Simulation summary

DFT-PBE run on orthorhombic TiNiSi (Pnma), (001) surface, 14.1 Å film finished: surface energy = 2.61 J/m2
DFT-PBEsol run on Li2AlGa2As (P3m1), (11-20) surface, 4.3 Å film (remark: doubtful: the gap is so narrow that the bands may be crossed or inverted) finished: calculated smallest direct gap = 0.174 eV
DFT-r2SCAN run on rutile-type SiO2(110) surface, d_slab = 11.9 Å finished: mean distance to the nearest neighbour = 1.725 Å, distance between the film's outermost nuclei = 11.31 Å, shortest distance between two atoms = 1.664 Å
DFT-PBE run on K2TaNbO6 (Fm-3m) finished: volume = 13.0 Å³/atom
rSCAN run on Ta2W2C3N (Fmm2) (remark: doubtful: it includes the strain energy of another functional's geometry) finished: energy of mixing from TaWN2 and TaWC2 in the Pmm2 structure = -139.7 meV/atom
DFT-HSE06 run on ordered In0.5Ga0.5P0.5As0.5 (R3m) finished: calculated band gap = 0.87 eV
DFT-PBEsol run on ordered Cd0.2Mg0.7Zn0.1Te (Pm) finished: mean electron mass = 0.14 m_e
DFT-PBEsol run on monoclinic ZrO2 finished: shortest distance between two atoms = 2.045 Å
TPSS run on chromium vanadium oxide (Cr2VO4) (Fd-3m) finished: net moment = 1.25 μB/atom
SCAN run on alpha-B6O finished: calculated band gap = 2.13 eV
DFT-PBEsol run on indium sulfide (In2S3) (R-3c), (0001) surface plane, d_slab = 11.7 Å finished: ionization energy = 6.76 eV
DFT-PBEsol run on β-PbF2(111) surface, d_slab = 10.2 Å finished: electron affinity = 2.44 eV
DFT (LDA) run on Al3InGa2P3As3 (Cm), Si-for-P substitution (site 1 of 2), site fraction 1/9 (remark: doubtful: it includes the strain energy of another functional's geometry) finished: substitution energy = 1.90 eV
DFT-PBEsol run on ordered Mg0.5Zn0.5GeSb2 (I-4), neutral antisite Sb on the Zn sublattice, 32-atom cell, chemical potentials of the pure elements (remark: doubtful) finished: defect formation energy = 1.24 eV
DFT (LDA) run on HgPBr (Cm) (remark: doubtful: it includes the strain energy of another functional's geometry) finished: energy of formation = -0.13 eV/atom
DFT-PBE run on ordered Ga0.75Al0.25As(010) surface (Cm), d_slab = 10.2 Å finished: mean distance to the nearest neighbour = 2.477 Å, distance between the film's outermost nuclei = 8.635 Å, shortest distance between two atoms = 2.446 Å